At the HSE06 hybrid DFT level, tetragonal Al3 Pd1 Sr1 (space group I4mm) shows a density of states within about 0.2 eV of the Fermi level of 0.351 states/eV per atom.